Co2As2O5 (P-1); r2SCAN+U; mean Bader basin volume (Co): 10.1 Å³; mean Bader basin volume (As): 17.3 Å³; mean Bader basin volume (O): 13.3 Å³
Ir1 Ti3 Zr2 (P6_3/mmc); r2SCAN meta-GGA; mean Bader basin volume (Zr): 18.5 Å³; mean Bader basin volume (Ti): 14.6 Å³; mean Bader basin volume (Ir): 29.2 Å³
Au2 Mg1 Pd6 (C2/m); r2SCAN meta-GGA; mean Bader basin volume (Mg): 5.4 Å³; mean Bader basin volume (Pd): 16.2 Å³; mean Bader basin volume (Au): 18.9 Å³
As2 Ba1 Fe1 Ru1 (I-4m2); r2SCAN meta-GGA; mean Bader basin volume (Ba): 26.3 Å³; mean Bader basin volume (Fe): 12.6 Å³; mean Bader basin volume (Ru): 19.1 Å³; mean Bader basin volume (As): 23.9 Å³
Ba1 Ca1 N3 Re1 (P6_3/mmc); r2SCAN meta-GGA; mean Bader basin volume (Ba): 26.5 Å³; mean Bader basin volume (Ca): 12.7 Å³; mean Bader basin volume (Re): 19.8 Å³; mean Bader basin volume (N): 18.6 Å³
Au5 Ca2 Zn12 (R-3m); r2SCAN meta-GGA; mean Bader basin volume (Ca): 14.2 Å³; mean Bader basin volume (Au): 20.9 Å³; mean Bader basin volume (Zn): 16.0 Å³
ZnIn2Te2S2 (C2); r2SCAN+rVV10; mean Bader basin volume (Zn): 15.4 Å³; mean Bader basin volume (In): 21.5 Å³; mean Bader basin volume (Te): 40.2 Å³; mean Bader basin volume (S): 31.1 Å³
Cl6 Hg3 Se2 Zr1 (P2_1/c); r2SCAN+rVV10; mean Bader basin volume (Hg): 24.4 Å³; mean Bader basin volume (Zr): 11.7 Å³; mean Bader basin volume (Se): 27.8 Å³; mean Bader basin volume (Cl): 29.9 Å³
Bi1 Pd1 Ti4 (C2/m); r2SCAN meta-GGA; mean Bader basin volume (Ti): 14.1 Å³; mean Bader basin volume (Pd): 22.7 Å³; mean Bader basin volume (Bi): 27.4 Å³
F4 Na2 Pd1 (P2_1/c); r2SCAN meta-GGA; mean Bader basin volume (Na): 8.1 Å³; mean Bader basin volume (Pd): 17.5 Å³; mean Bader basin volume (F): 15.1 Å³
LiCrS2 (P-3m1); r2SCAN meta-GGA; mean Bader basin volume (Li): 3.5 Å³; mean Bader basin volume (Cr): 9.5 Å³; mean Bader basin volume (S): 25.0 Å³
I8 Sn3 Tl2 (C2/m); r2SCAN+rVV10; mean Bader basin volume (Tl): 34.2 Å³; mean Bader basin volume (Sn): 25.3 Å³; mean Bader basin volume (I): 50.2 Å³
Dy1 Sb1 Sc1 (P4/nmm); r2SCAN+rVV10; mean Bader basin volume (Dy): 21.5 Å³; mean Bader basin volume (Sc): 15.4 Å³; mean Bader basin volume (Sb): 38.8 Å³
La4Sb2N2Se (C2/m); r2SCAN+rVV10; mean Bader basin volume (La): 24.4 Å³; mean Bader basin volume (Sb): 47.9 Å³; mean Bader basin volume (N): 17.1 Å³; mean Bader basin volume (Se): 35.0 Å³
Sb2 Si2 Ti5 (Cmce); r2SCAN meta-GGA; mean Bader basin volume (Ti): 11.3 Å³; mean Bader basin volume (Si): 21.0 Å³; mean Bader basin volume (Sb): 29.5 Å³
C10H13N3O6 (P1); r2SCAN+rVV10; mean Bader basin volume (C): 7.9 Å³; mean Bader basin volume (H): 4.1 Å³; mean Bader basin volume (O): 16.6 Å³; mean Bader basin volume (N): 12.9 Å³